Computed values

| Compound | Space group | Case | Theory | Result |
|---|---|---|---|---|
| NaAsF₆ | Fm3̄m | (001) facet, 8.1 Å film | DFT-PBEsol | ⟨d_NN⟩ 1.823 Å; slab thickness d between the centres of the outermost atoms 7.835 Å; minimum nearest-neighbour distance 1.729 Å |
| intermetallic CaMg | - | (112̄0) thin film, about 7 Å thick ({110} on the underlying cubic axes), with Sr for the outermost Ca | DFT-PBE | ⟨d_NN⟩ 3.326 Å; distance between the outermost atomic planes 6.315 Å; first-neighbor distance from a substitutional site to the film's host atoms 3.639 Å |
| intermetallic Ti₂Cd | I4/mmm | (110) facet, 10.1 Å film | DFT-PBE | ⟨d_NN⟩ 2.813 Å; slab thickness d between the centres of the outermost atoms 8.453 Å; minimum nearest-neighbour distance 2.743 Å |
| SnSSe | P2₁/m | two-dimensional crystal, 2 layers | r2SCAN+D3(BJ) | ⟨d_NN⟩ 2.615 Å; distance between the outermost atomic planes 9.331 Å; average interlayer spacing 6.138 Å |
| yttrium scandium nitride (YSc₂N₃) | Cmcm | (001) facet, 9.3 Å film | DFT (r2SCAN) | ⟨d_NN⟩ 2.200 Å; slab thickness d between the centres of the outermost atoms 7.161 Å; minimum nearest-neighbour distance 2.156 Å |
| In₃NPAs | P3m1 | (112̄0) facet, 4.0 Å film | DFT-PBEsol | ⟨d_NN⟩ 2.293 Å; slab thickness d between the centres of the outermost atoms 3.107 Å; minimum nearest-neighbour distance 2.064 Å |
| barium tin oxide (Ba₂SnO₄) | - | (001) thin film, about 13 Å thick, with Pb for the outermost Ba | DFT (LDA) | ⟨d_NN⟩ 2.202 Å; first-neighbor distance from a substitutional site to the film's host atoms 2.722 Å |
| molybdenum nitride (Mo₂N) | R3̄m | (101̄1) facet, 9.8 Å film | DFT (LDA) | ⟨d_NN⟩ 2.073 Å; slab thickness d between the centres of the outermost atoms 8.025 Å; minimum nearest-neighbour distance 2.022 Å |
| intermetallic InSn | P4/mmm | (110) facet, 11.7 Å film | DFT-PBE | ⟨d_NN⟩ 3.168 Å; slab thickness d between the centres of the outermost atoms 9.400 Å; minimum nearest-neighbour distance 3.052 Å |
| thortveitite (Sc₂Si₂O₇) | - | (110) facet, 5.1 Å film | DFT-PBEsol | ⟨d_NN⟩ 1.709 Å; slab thickness d between the centres of the outermost atoms 4.037 Å; minimum nearest-neighbour distance 1.631 Å |
| manganese sulfide (MnS₂) | Pa3̄ | (001) facet, 11.0 Å film | DFT-PBE | ⟨d_NN⟩ 2.250 Å; slab thickness d between the centres of the outermost atoms 9.994 Å; minimum nearest-neighbour distance 2.230 Å |
| 4H-Ag | P6₃/mmc | (0001) facet, 4.7 Å film | DFT-PBEsol | ⟨d_NN⟩ 2.875 Å; slab thickness d between the centres of the outermost atoms 2.355 Å; minimum nearest-neighbour distance 2.875 Å |
| fcc Co | - | (110) facet, 20.0 Å film | DFT-PBE | ⟨d_NN⟩ 2.445 Å; slab thickness d between the centres of the outermost atoms 18.42 Å; minimum nearest-neighbour distance 2.363 Å |
| baddeleyite-type TiO2 | P21/c | (010) surface, 9.7 Å film | DFT-PBEsol | ⟨d_NN⟩ 1.881 Å; slab thickness d between the centres of the outermost atoms 8.687 Å; minimum nearest-neighbour distance 1.769 Å |
| tin zinc selenide (SnZnSe₂) | R3m | two-dimensional crystal, 2 layers | PBE+D3(BJ) | ⟨d_NN⟩ 2.563 Å; distance between the outermost atomic planes 12.71 Å; average interlayer spacing 7.844 Å |
| ordered CdS₀.₂₅Se₀.₇₅ | Cm | (010) facet, 10.8 Å film | DFT-PBE | ⟨d_NN⟩ 2.594 Å; slab thickness d between the centres of the outermost atoms 9.127 Å; minimum nearest-neighbour distance 2.480 Å |